Computed values

vdW-DF3-opt1 run on orthorhombic Sr-Ga-Bi compound SrGaBi(110) surface (No. 62), 8.4 Å film (remark: doubtful: it includes the strain energy of another functional's geometry) finished: surface energy γ = 0.6 J/m2